Calculated properties

rhombohedral UNpO4 (uranium neptunium oxide) [R-3m] by r2SCAN+U => formation energy per atom -3.67 eV/atom
orthorhombic Ca2ZnSi (calcium zinc silicide) [Amm2] by DFT-r2SCAN => formation energy per atom -0.43 eV/atom
orthorhombic intermetallic CaCu6Au6 [Immm] by DFT-r2SCAN => formation energy per atom -0.23 eV/atom
tetragonal Y8Ge5Te [I-4] by DFT-r2SCAN => electron occupation of the 4d subshell per yttrium atom 2.0, occupied Y 4d band center relative to the Fermi level -2.43 eV, electron occupation of the 4s subshell per germanium atom 1.4, occupied Ge 4s band center relative to the Fermi level -8.44 eV, electron occupation of the 4p subshell per germanium atom 3.2, occupied Ge 4p band center relative to the Fermi level -2.16 eV
Sr2Au5Ga4 [Fmmm] by DFT-r2SCAN => N(E_F) 0.39 per eV per atom
monoclinic GaTaO4 (gallium tantalum oxide) [C2/m] by DFT-r2SCAN => band gap pressure coefficient 9.7 meV/GPa, calculated hydrostatic deformation potential of the gap (dE_g/dlnV) -1.92 eV, calculated hydrostatic deformation potential of the lowest direct gap (dE/d ln V) -3.30 eV, K 197 GPa
cubic intermetallic Ti6AuIn [Pm-3] by DFT-r2SCAN => principal component of the electric field gradient at the titanium site 2.72 ×10²¹ V/m², EFG asymmetry parameter η at the Ti site 0.80, Ti quadrupolar coupling magnitude 16.2 MHz, highest Ti NQR frequency 3.24 MHz, principal component of the electric field gradient at the indium site -0.11 ×10²¹ V/m², EFG asymmetry parameter η at the In site 0.67
Ca2Ni3AlGe4 [P-4m2] by DFT-r2SCAN => absorptive part of the interband relative permittivity at 3 eV 11, absorptive part of the interband relative permittivity at 5 eV 8.3